According to LDA, SnSiGe2 (R3m) (+3% biaxial strain in the (0001) plane) has a V/N of 25 Å³/atom.
According to PBE, Al2InGaO6 (R3) has a V/N of 10 Å³/atom.